Simulation summary

RPBE on r²SCAN+rVV10 geometries predicts that one Cr atom on free-standing monolayer 1T-HfS2 with two S vacancies, one in each face and as close as they can be (remark: the same calculation in r2SCAN+rVV10 missed its lab check) has a binding energy (at its deepest site, against the free atom, positive if bound) of 2.24 eV, an energy relative to the free atom (at the transition state for passing through) of -0.49 eV, an energy relative to an adatom on the pristine sheet (at its deepest site) of -0.17 eV and an energy relative to an adatom on the pristine sheet (at the transition state for passing through) of 1.59 eV. CCSD(T)//ωB97X-D3(BJ) gives the electron-induced loss of a singly charged fluorine cation from gas-phase RuF(CO)3 leaving neutral Ru(CO)3 and 2 free electrons (remark: not checked against measurements) a thermochemical threshold energy at 0 K of 21.50 eV. HISS gives Re on Zr's site in monoclinic ZrO2 (P21/c) (net spin 2 μB at charge -1 and 1 μB at charge -2, in a metastable form at charge -1) (remark: one charge is never the lowest (negative U); the spin is unsure; a lower electronic state was found; the carrier changes its orbital on the way; from an extrapolated curve; such barriers missed their lab check, and real ones can be far lower) a classical capture barrier from the configuration-coordinate curves (electron capture at charge -1) of 0.27 eV. transition-state theory on rev-vdW-DF2 on r²SCAN+rVV10 geometries predicts that one Br atom on free-standing monolayer h-BN with a divacancy (remark: not checked against measurements; bonds of the sheet break open; only between two bound sites, not for getting free; leaving the opening costs more; rough, by a factor of ten or more; no tunnelling) has a log10 of the rate of crossing the barrier through the sheet in s⁻¹ (from where it lands, 25 °C) of 0.0 and a log10 of the rate of crossing the barrier through the sheet in s⁻¹ (from where it lands, 400 °C) of 6.8.